Simulation summary

- foordite Nb₂O₆Sn: r2SCAN+rVV10 change of the mean refractive index with pressure 9.43 10⁻³ per GPa, largest stress-optic coefficient 13.57 per TPa, largest acousto-optic figure of merit for longitudinal sound 9.39 10⁻¹⁵ s³/kg, largest Brillouin figure n⁷p²/ρv 778 10⁻⁹ m² s/kg
- ErCl3 (C2/m): r2SCAN+rVV10 change of the mean refractive index with pressure 43.55 10⁻³ per GPa, largest stress-optic coefficient 11.7 per TPa, largest acousto-optic figure of merit for longitudinal sound 39.91 10⁻¹⁵ s³/kg, largest Brillouin figure n⁷p²/ρv 330.6 10⁻⁹ m² s/kg
- CdSiP2 (I-42d): r2SCAN change of the mean refractive index with pressure -4.07 10⁻³ per GPa, largest stress-optic coefficient 38.06 per TPa, largest acousto-optic figure of merit for longitudinal sound 18.15 10⁻¹⁵ s³/kg, largest Brillouin figure n⁷p²/ρv 144.7 10⁻⁹ m² s/kg
- monoclinic LaS₃Tl₃ (P2₁/m): r2SCAN+rVV10 change of the mean refractive index with pressure 123.31 10⁻³ per GPa, largest acousto-optic figure of merit for longitudinal sound 898.00 10⁻¹⁵ s³/kg, largest Brillouin figure n⁷p²/ρv 5070.4 10⁻⁹ m² s/kg
- orthorhombic BrCs₂NO₃ (Pnma): r2SCAN+rVV10 change of the mean refractive index with pressure 32.74 10⁻³ per GPa, largest acousto-optic figure of merit for longitudinal sound 36.47 10⁻¹⁵ s³/kg, largest Brillouin figure n⁷p²/ρv 300.3 10⁻⁹ m² s/kg
- cubic CsH₃Sr (Pm3̄m): r2SCAN+rVV10 change of the mean refractive index with pressure 19.64 10⁻³ per GPa, largest stress-optic coefficient 2.66 per TPa, largest acousto-optic figure of merit for longitudinal sound 5.60 10⁻¹⁵ s³/kg, largest Brillouin figure n⁷p²/ρv 125.8 10⁻⁹ m² s/kg
- orthorhombic In₂PbS₄ (Pnma): r2SCAN+rVV10 change of the mean refractive index with pressure 14.44 10⁻³ per GPa, largest stress-optic coefficient 67.25 per TPa, largest acousto-optic figure of merit for longitudinal sound 130.62 10⁻¹⁵ s³/kg, largest Brillouin figure n⁷p²/ρv 277 10⁻⁹ m² s/kg
- monoclinic AlCu₃GeS₅ (Cc): r2SCAN change of the mean refractive index with pressure -11.13 10⁻³ per GPa, largest stress-optic coefficient 37.17 per TPa, largest acousto-optic figure of merit for longitudinal sound 58.76 10⁻¹⁵ s³/kg, largest Brillouin figure n⁷p²/ρv 596.9 10⁻⁹ m² s/kg